Simulation summary

Task: estimate the RPBE result for Ba6N2BiSb [P-6m2].
Answer: ΔEf -0.72 eV/atom

Q: What does r²SCAN give for beta-germanium nitride [P63/m]?
A: The ΔEf is -0.16 eV/atom.
Experimentally, Ge3N4 (phase not stated) has a formation enthalpy of -61.9 kJ/mol (298 K).

Task: estimate the GGA-PBEsol result for HfZrTa4Nb6N12 [Cm].
Answer: ΔEf -1.38 eV/atom

Task: estimate the r2SCAN+D3(BJ) result for BaSrHf2O6 [Amm2] (remark: doubtful).
Answer: ΔEf -3.68 eV/atom

Q: What does SevenNet-l3i5 (machine-learned potential) give for Te3Se5 [Pm-3m]?
A: The ΔEf is 0.11 eV/atom.

Task: estimate the PET-OMat-S (machine-learned potential) result for TiReSi [P-62m].
Answer: ΔEf -0.72 eV/atom

Task: estimate the GGA-PBE result for In2GaAlO6 [R3].
Answer: ΔEf -1.94 eV/atom

Task: estimate the rev-vdW-DF2 result for GeTiO3 [R-3].
Answer: ΔEf -2.47 eV/atom